At the optB88-vdW//r²SCAN+rVV10 level, an inhibitor layer of acetylacetone (enol) (bound by Hacac → C5H7O2* + H*, opening a bond of the surface) on a-SiO2 with an OH site density of 4.1 sites/nm² (A = 1.45 nm² per cell) (remark: r2SCAN+rVV10 missed its lab check on layers' densities and losses; one more molecule would fit; one patch of a glass that a learned potential made; the slab has a lower form; this layer may not form) shows an incremental reaction energy per molecule from 0 to 0.7 molecules per nm² of -1.19 eV and an incremental reaction energy per molecule from 0.7 to 1.4 molecules per nm² of -0.71 eV.
At the r²SCAN+rVV10 level, an inhibitor layer of HCOOH (bound by HCOOH → CHO2* + ½ H2) on Mo (110), bare (A = 1.54 nm² per cell) (remark: this method missed its lab check on layers' densities and losses; the full layer is bonded otherwise than a lone molecule) shows an incremental reaction energy per molecule from 6.5 to 7.2 molecules per nm² of -2.11 eV and an incremental reaction energy per molecule from 7.2 to 7.8 molecules per nm² of 0.31 eV.
According to r²SCAN+rVV10, an inhibitor layer of N,N-dimethylaniline (bound by PhNMe2 → PhNMe2*) on a-Al2O3 with an OH site density of 7.2 sites/nm² (A = 1.11 nm² per cell) (remark: this method missed its lab check on layers' densities and losses; another form might fill its gaps; one patch of a glass that a learned potential made; the slab has a lower form; this layer may not form) has an incremental reaction energy per molecule from 0 to 0.9 molecules per nm² of -1.40 eV.
At the optB88-vdW//r²SCAN+rVV10 level, an inhibitor layer of imidazole (bound by imidazole + OH* → C3H3N2* + H2O) on a-HfO2 with an OH site density of 6.7 sites/nm² (A = 1.19 nm² per cell) (remark: r2SCAN+rVV10 missed its lab check on layers' densities and losses; one patch of a glass that a learned potential made) shows an incremental reaction energy per molecule from 0 to 0.8 molecules per nm² of 0.05 eV, an incremental reaction energy per molecule from 0.8 to 1.7 molecules per nm² of 0.45 eV and an incremental reaction energy per molecule from 1.7 to 2.5 molecules per nm² of -0.08 eV.
According to rev-vdW-DF2//r²SCAN+rVV10, an inhibitor layer of butylphosphonic acid (bound by BuPO3H2 → PC4H10O3* + ½ H2) on bare Co(0001) (1.47 nm² cell) (remark: r2SCAN+rVV10 missed its lab check on layers' densities and losses) has an incremental reaction energy per molecule from 4.1 to 4.8 molecules per nm² of -1.73 eV, an incremental reaction energy per molecule from 4.8 to 5.4 molecules per nm² of -1.48 eV and an incremental reaction energy per molecule from 5.4 to 6.1 molecules per nm² of 2.34 eV.
According to optB88-vdW on rev-vdW-DF2 geometries, an ordered monolayer of the thiol C12H23F3S (R-SH → RS* + ½ H2, R = 12,12,12-trifluorododecyl) on bare (111)-oriented copper surface (remark: not checked against measurements; without the metal adatoms that real thiolates bind; a small difference, which magnifies errors) has a grafting energy per additional molecule between grafting densities of 3.04 and 3.64 nm⁻² (negative = favourable) of -2.4 eV and a grafting energy per additional molecule between grafting densities of 3.64 and 4.55 nm⁻² (negative = favourable) of -2.6 eV.
At the optB88-vdW//r²SCAN+rVV10 level, an inhibitor layer of butylphosphonic acid (bound by BuPO3H2 → PC4H10O3* + ½ H2) on W (110), bare (A = 1.48 nm² per cell) (remark: r2SCAN+rVV10 missed its lab check on layers' densities and losses; its electronic state is in doubt) shows an incremental reaction energy per molecule from 4.7 to 5.4 molecules per nm² of -2.50 eV and an incremental reaction energy per molecule from 5.4 to 6.1 molecules per nm² of 0.07 eV.
According to rev-vdW-DF2, an ordered monolayer of the phosphonic acid C12H27O3P (R-PO(OH)2 → RPO3H* + H*, R = dodecyl, H* on a surface anion) on bare rutile TiO2(110) (remark: not checked against measurements; sensitive to the slab's thickness; a small difference, which magnifies errors; at one density or more, not every molecule is bonded to the surface; at one density or more, protons moved, so the layer isn't quite the equation's product) has a grafting energy per additional molecule between grafting densities of 3.49 and 5.23 nm⁻² (negative = favourable) of -1.8 eV.